Hf2Ni4ZnAl [P-3m1], (10-10) surface, 10.5 Å film | SG4 (remark: doubtful: it includes the strain energy of another functional's geometry) | surface energy 2.7 J/m2
4H-silver(10-11) slab [No. 194], 9.0 Å thick | SCC-DFTB (tight binding) | surface energy 1.2 J/m2 [expt.: Ag (Fm-3m): mean surface energy = 1.14 J/m² (crystal-vapor)]
Ru3 V1(111) slab [No. 221], 13.0 Å thick | DFT (PBEsol) | surface energy 2.5 J/m2
B1 Ca1 N3 Sr2(110) slab [No. 123], 10.4 Å thick | r2SCAN+SOC (remark: doubtful: it includes the strain energy of another functional's geometry) | surface energy 0.6 J/m2
SrYAuSe3 [P21/m], (010) surface, 6.1 Å film | DFT (PBEsol) | surface energy 0.8 J/m2
TiVO4 [I41md], (100) surface, 9.7 Å film | DFT (r2SCAN) | surface energy 0.6 J/m2
Mo6 Nb1 Ta2 W3(001) slab [No. 71], 6.7 Å thick | hybrid DFT (HSE06) (remark: doubtful: it includes the strain energy of another functional's geometry) | surface energy 3.5 J/m2
Hg2 Se4 Te1 Zn3(010) slab [No. 44], 4.2 Å thick | DFT (PBEsol) | surface energy 0.2 J/m2